## AgZrTeO6 in C2/c
r2SCAN results
mean net atomic charge of Ag from Bader analysis: 1.12 e
mean net atomic charge of Zr from Bader analysis: 2.68 e
mean net atomic charge of Te from Bader analysis: 3.43 e
mean net atomic charge of O from Bader analysis: -1.21 e

## CuZn3 in P6_3/mmc
r2SCAN results
mean net atomic charge of Cu from Bader analysis: -0.20 e
mean net atomic charge of Zn from Bader analysis: 0.07 e

## SnGeS2 in P21/m
r²SCAN+rVV10 results
mean net atomic charge of Sn from Bader analysis: 1.01 e
mean net atomic charge of Ge from Bader analysis: 0.87 e
mean net atomic charge of S from Bader analysis: -0.94 e

## Cs3NaIrO4 in C2/c
r2SCAN results
mean net atomic charge of Cs from Bader analysis: 0.82 e
mean net atomic charge of Na from Bader analysis: 0.86 e
mean net atomic charge of Ir from Bader analysis: 1.34 e
mean net atomic charge of O from Bader analysis: -1.16 e

## NiAuIn2 in Imm2
r2SCAN results
mean net atomic charge of Ni from Bader analysis: -0.26 e
mean net atomic charge of Au from Bader analysis: -0.67 e
mean net atomic charge of In from Bader analysis: 0.46 e

## K2LiIn3I6 in C2/m
r²SCAN+rVV10 results
mean net atomic charge of K from Bader analysis: 0.82 e
mean net atomic charge of Li from Bader analysis: 0.92 e
mean net atomic charge of In from Bader analysis: 0.63 e
mean net atomic charge of I from Bader analysis: -0.74 e

## La4CeTh3N8 in R-3m
r2SCAN results
mean net atomic charge of La from Bader analysis: 1.63 e
mean net atomic charge of Ce from Bader analysis: 1.77 e
mean net atomic charge of Th from Bader analysis: 2.21 e
mean net atomic charge of N from Bader analysis: -1.86 e

## RuPt2Au in R-3m
r2SCAN results
mean net atomic charge of Ru from Bader analysis: 0.34 e
mean net atomic charge of Pt from Bader analysis: -0.16 e
mean net atomic charge of Au from Bader analysis: -0.01 e

## CaMg3SiN4 in I4_1/a
r2SCAN results
mean net atomic charge of Ca from Bader analysis: 1.50 e
mean net atomic charge of Mg from Bader analysis: 1.68 e
mean net atomic charge of Si from Bader analysis: 3.12 e
mean net atomic charge of N from Bader analysis: -2.42 e

## MnV(P2O7)2 in P1
r²SCAN+U results
mean net atomic charge of Mn from Bader analysis: 2.01 e
mean net atomic charge of V from Bader analysis: 2.50 e
mean net atomic charge of P from Bader analysis: 3.89 e
mean net atomic charge of O from Bader analysis: -1.43 e

## K3AuPb4 in Pmmn
r2SCAN results
mean net atomic charge of K from Bader analysis: 0.77 e
mean net atomic charge of Au from Bader analysis: -0.81 e
mean net atomic charge of Pb from Bader analysis: -0.38 e

## Li3Sc3USe8 in R-3m
r2SCAN results
mean net atomic charge of Li from Bader analysis: 0.91 e
mean net atomic charge of Sc from Bader analysis: 1.81 e
mean net atomic charge of U from Bader analysis: 1.96 e
mean net atomic charge of Se from Bader analysis: -1.26 e

## Ba3AlN3 in P2_1/c
r2SCAN results
mean net atomic charge of Ba from Bader analysis: 1.28 e
mean net atomic charge of Al from Bader analysis: 2.41 e
mean net atomic charge of N from Bader analysis: -2.09 e

## Li2ThSnSe4 in P2/m
r²SCAN+rVV10 results
mean net atomic charge of Li from Bader analysis: 0.91 e
mean net atomic charge of Th from Bader analysis: 2.20 e
mean net atomic charge of Sn from Bader analysis: 0.96 e
mean net atomic charge of Se from Bader analysis: -1.24 e

## CaFe4O6 in Cmcm
r²SCAN+U results
mean net atomic charge of Ca from Bader analysis: 1.58 e
mean net atomic charge of Fe from Bader analysis: 1.65 e
mean net atomic charge of O from Bader analysis: -1.36 e

## Ca6PN in C2/m
r²SCAN+rVV10 results
mean net atomic charge of Ca from Bader analysis: 0.87 e
mean net atomic charge of P from Bader analysis: -2.31 e
mean net atomic charge of N from Bader analysis: -2.14 e